Calculated properties

With r2SCAN+rVV10, we obtain for tetragonal ZnSb (space group #129) a net moment of 0.00 μB per atom.
Calculations on tetragonal Tl2BrCl (space group #109) with r2SCAN+rVV10 yield a net moment of 0.00 μB per atom.